Q: What does r2SCAN+rVV10 give for the Na₂CS₃(100) surface (C2/c)?
A: The ionization energy is 4.74 eV.

Task: estimate the r2SCAN result for the Sr₂CuO₂Cl(0001) surface (R-3m).
Answer: ionization energy 5.57 eV